Simulation summary

We ran r²SCAN ΔSCF on r²SCAN+rVV10 geometries on a C atom (bonded to H, 2 C and Ru; one of 4 alike) of intact adsorbed (2,4-dimethylpentadienyl)(ethylcyclopentadienyl)ruthenium on bare W(110) (coverage 0.88 per nm²) (remark: not checked against measurements; partly dissociated, with a bond stretched by over 18%) and found that its initial-state part of the C 1s shift (relative to C bonded to H, 2 C and Ru in gaseous Ru(EtCp)(dmpd), a mean over 4 such atoms, after adding the adsorbate-free surface's work function) is 1.62 eV.